trigonal ZnMgCaF₆ (P3̄1c, #163)
functional: r²SCAN
electrons per atom (filled shells, Zn 3d): 10
band centre from the valence band top (filled shells, Zn 3d): -2.46 eV
electrons per atom (filled shells, F 2p): 5.8
band centre from the valence band top (filled shells, F 2p): -2.14 eV

monoclinic In₅Pt (P2₁/m, #11)
functional: r²SCAN
states at the Fermi level per eV per atom of its element (Pt 5d): 0.20
states at the Fermi level per eV per atom of its element (In 5s): 0.11
states at the Fermi level per eV per atom of its element (In 5p): 0.29